| formula | system | theory | remark | log10(r(Mo(110))/r(hydroxylated cristobalite)) at 250 °C | log10(r(Mo(110))/r(hydroxylated cristobalite)) at 400 °C | log10(r(Mo(110))/r(hydroxylated cristobalite)) at 550 °C |
|---|---|---|---|---|---|---|
| bare Mo(110) versus α-cristobalite SiO2(101) with 4.9 single silanols per nm² | initial uptake of MoCl5 with no inhibitor, under 10 Pa of precursor | transition-state theory on optB88-vdW//r2SCAN+rVV10 (no better than guessing on published processes) | r2SCAN+rVV10 missed its lab check on sticking probabilities; first steps on ideal surfaces, not a film's selectivity; this approach missed its lab check on selectivity; uptake on Mo(110) may be too high; uptake on hydroxylated cristobalite may be too low | 1.6 | 2.6 | 3.1 |